Calculated properties

| Formula | Space group | Case | Functional | Remark | Result |
|---|---|---|---|---|---|
| neutral Be atom interacting with a second neutral Be atom in vacuum | - | lowest state found, E(AB) − E(A) − E(B) | scalar-relativistic PBE0 | not checked against measurements | interaction energy at a separation of 1.2 Å 6.247 eV; interaction energy at a separation of 1.3 Å 4.457 eV; interaction energy at a separation of 1.4 Å 3.198 eV; interaction energy at a separation of 1.5 Å 2.090 eV; interaction energy at a separation of 1.6 Å 1.278 eV; interaction energy at a separation of 1.8 Å 0.426 eV |
| an isolated pair of neutral Tc and Pt atoms | - | lowest electronic state found, spin-unrestricted | scalar-relativistic CCSD(T) | less sure, as one determinant describes the pair poorly; unlike r2SCAN's | net unpaired electron count at an internuclear distance of 1.1 Å 1 |
| hcp ruthenium | #194 | substitutional Li | r2SCAN | the same calculation in PBEsol missed its lab check | lowest principal elastic dipole moment (positive sign: defect expands the lattice) -3.3 eV; intermediate eigenvalue of the elastic dipole tensor (positive for lattice expansion) -3.3 eV; elastic dipole tensor, max. principal value (> 0 for expansion) -1.0 eV |
| non-crystalline SiO$_{2}$ with 4.1 surface OH groups per square nanometer | - | Mo(CO)6 adsorbed on a full inhibitor layer of butanoic acid (bound by nPrCOOH + OH* → C4H7O2* + H2O; 3.4 per nm²), less one molecule per cell,, in-plane cell area 1.45 nm² | r²SCAN+rVV10 | not checked against measurements; one patch of a glass that a learned potential made; the slab has a lower form | adsorption energy for molecular (undissociated) adsorption, negative if favorable -0.71 eV |
| a-InGaZnO$_{4}$ at a low density of 5.24 g/cm³ | - | O atom (bonded to 2 Ga and 1 Zn; 2.71 Å from the defect) at an O vacancy holding two H (charge +2; as one H on metal and a hydroxyl; the missing O was bonded to 2 Ga and 1 Zn; nearest metals Ga at 1.7 Å, Ga at 1.9 Å, In at 4.0 Å, Ga at 4.0 Å and Zn at 4.2 Å) | LAK on r²SCAN geometries | such values missed their lab check; a learned potential made the glass | ¹⁷O quadrupolar coupling constant C_Q 4.41 MHz |
| clean (010)-oriented NiSi surface (Pnma convention, b shorter than a and c) | - | Cl atom (bonded to B, and to Si of the surface) of intact adsorbed BCl3, θ = 0.89 nm⁻² | PBEsol ΔSCF on r²SCAN+rVV10 geometries | its lab check passed, but had no case like this; the thin slab distorts; the surface is metastable, as it has a lower form; at best metastable, as a reacted form is lower | Cl 2p3/2 binding energy (referenced to the Fermi level, calibrated to one measured line) 199.46 eV |
| Cl-terminated Si(001)-(2×1) under −3.0% biaxial strain | - | reaction SiH4(g) + Cl* → H* + SiH3Cl(g) (exchange with a surface group; the two bonds swap partners) at a surface Si atom, in-plane supercell area 2.22 nm² | r²SCAN+rVV10 | - | zero-point energy correction to the activation energy from the adsorbed state 0.02 eV; ΔE$_{ZPE}$ of the TS with respect to the separated reactants 0.04 eV; zero-point energy correction to the adsorption energy before reaction 0.02 eV; ΔZPE of reaction (separated reactants → separated products) 0.03 eV |
| aqueous Si(OSiH$_{3}$)$_{3}$-NHSiH$_{3}$ + HF + H$_{3}$O⁺ reaction (Si–N cleavage, silicon oxynitride cluster model) | - | 3 more waters included explicitly, 1 mol dm⁻³ etchant with its components already associated, proceeds associatively | LC-ωPBE-D3(BJ)/SMD//B3LYP-D4 | this method missed its lab check | G(reactant complex) − G(separated reactants) at 25 °C 21.8 kJ/mol; G$_{rel}$ of the 1st TS (Si–F formation with 2-fold H transfer, 25 °C, separated reactants as reference) 36.7 kJ/mol; G(adduct intermediate) − G(separated reactants) at 25 °C -6.5 kJ/mol; G(TS2) − G(separated reactants) for the Si–N bond-breaking step at 25 °C 7.9 kJ/mol; Gibbs energy ΔG of the post-reactive complex relative to the reactants at infinite separation (25 °C) -38.2 kJ/mol |
| polar orthorhombic (Pca21) Hf0.5Zr0.5O2 with Cd on 3.12% of the cation sites and compensating vacancies on 1.56% of the O sites | - | stress-free, one quasi-random Zr16Hf15CdO63 cell, single domain, axis 1 the long one and 3 along the polarization as counted from fluorite | LDA | not checked against measurements | elastic constant C$_{44}$ 84 GPa; elastic constant C$_{55}$ 89 GPa; elastic constant C$_{66}$ 124 GPa |
| amorphous SiO2 on amorphous InGaZnO4 | - | O atom (bonded to 1 Si at 1.58 Å and 1 In at 1.98 Å with an angle of 153°; 2.7 Å from the defect's centre; 1.2 Å into the amorphous SiO2 from the interface) at an O vacancy (charge 0; 1.3 Å into the amorphous InGaZnO4 from the interface) in a stack | r²SCAN ΔSCF on HSE06 geometries | atoms' shifts narrowly missed their lab check; one small model of the interface; includes a wider rearrangement of the stack; includes this model's interface dipole | oxygen 1s binding energy minus its average over the interior of the amorphous InGaZnO$_{4}$ lacking the defect 0.07 eV |
| β-silicon nitride | - | Rh interstitial, lowest formation energy configuration for each q | r2SCAN | the supercell may bias an open shell's anisotropy; not checked against measurements | strain derivative of the formation energy in charge state 0 under tensile biaxial strain in the (001) plane -56 meV/%; dE_f/dε for uniaxial stress ∥ [100] (ε > 0 in tension, q = 0, min. over orientations) -49 meV/%; dE_f/dε for uniaxial stress ∥ [100] (ε > 0 in tension, q = 0, max. over orientations) 18 meV/% |
| the aqueous cleavage of the Zr-N bond of Zr(OH)3-NHZr(OH)3 (a cluster model of the oxidised surface of a nitride of Zr) by HF2⁻ | - | 3 further explicit waters, etchant at 1 mol/L, a path on which the metal first binds the new group | B3LYP-D4/C-PCM | this method missed its lab check; rough, as its top isn't a saddle; the metal has fewer neighbors than in many solids, so may react far more easily than its film; the metal may hold too few waters; ωB97M-V's barriers on metals are below measured ones; forms with a further bridge, which can be much lower, were left out | free energy rise between the two structures that determine the ωB97M-V barrier (25 °C) 58.1 kJ/mol |